DFT results

crystal; symmetry; system; functional; remark; result
Co₅O₈; F4̄3m, #216; -; DFT (PBEsol); -; "density of electronic states g(E) within roughly 0.4 eV on either side of the Fermi level 0.857 states/eV per atom; DOS spin polarization near E_F -42.99 %; maximum site-projected spin moment 2.433 μ_B"
Mg₄Pd₃Cu; Pmmm, #47; -; optPBE-vdW; -; density of electronic states g(E) within roughly 0.4 eV on either side of the Fermi level 0.352 states/eV per atom
Nb₂Mo₃Se₁₀; Cm, #8; at 2 GPa; rVV10; doubtful: the average over energy may be far from the value at the Fermi level itself, and can even change the other way; density of electronic states g(E) within roughly 0.4 eV on either side of the Fermi level 0.334 states/eV per atom
MnPd₄Cu; P1̄, #2; -; hybrid DFT (HSE06); -; "density of electronic states g(E) within roughly 0.4 eV on either side of the Fermi level 0.343 states/eV per atom; maximum site-projected spin moment 4.401 μ_B"
Ca₃Mn₂N₄; C2/m, #12; no spin; DFT (r2SCAN); -; density of electronic states g(E) within roughly 0.4 eV on either side of the Fermi level 0.492 states/eV per atom
WTe₃Se₈; R3̄m, #166; -; DFT (LDA); doubtful: the average over energy may be far from the value at the Fermi level itself, and can even change the other way; density of electronic states g(E) within roughly 0.4 eV on either side of the Fermi level 0.361 states/eV per atom
LiMgAu₈Zn₂Ga₄; I4/mmm, #139; -; TM; -; density of electronic states g(E) within roughly 0.4 eV on either side of the Fermi level 0.258 states/eV per atom
C₁₄H₄Te₁₂; P1̄, #2; at 4.5 GPa; r²SCAN+rVV10; -; density of electronic states g(E) within roughly 0.4 eV on either side of the Fermi level 0.104 states/eV per atom
Ni7Ge2Si2; P3m1; at 6 GPa; DFT (r2SCAN); -; density of electronic states g(E) within roughly 0.4 eV on either side of the Fermi level 0.480 states/eV per atom
LiSe2; Pa-3; -; WC; -; density of electronic states g(E) within roughly 0.4 eV on either side of the Fermi level 0.833 states/eV per atom
Hf₂Te; C2/m, #12; +3% biaxial strain in the (001) plane, other dimensions held; HSEsol; -; density of electronic states g(E) within roughly 0.4 eV on either side of the Fermi level 0.497 states/eV per atom
TiV₃SSe₇; Pm, #6; -; r²SCAN+D3(BJ); -; "density of electronic states g(E) within roughly 0.4 eV on either side of the Fermi level 0.272 states/eV per atom; DOS spin polarization near E_F 55.51 %; maximum site-projected spin moment 1.135 μ_B"
SrCaAu2In8; Pmm2; -; DFT (r2SCAN); -; density of electronic states g(E) within roughly 0.4 eV on either side of the Fermi level 0.398 states/eV per atom
Ni6Ag2Sn4BiSb; P1; -; N12; -; density of electronic states g(E) within roughly 0.4 eV on either side of the Fermi level 0.481 states/eV per atom
CoGe₂; Cmce, #64; -; BEEF-vdW; -; density of electronic states g(E) within roughly 0.4 eV on either side of the Fermi level 0.455 states/eV per atom
HfNb₃Si₂C₆; P3m1, #156; -; DFT (PBEsol); -; density of electronic states g(E) within roughly 0.4 eV on either side of the Fermi level 0.399 states/eV per atom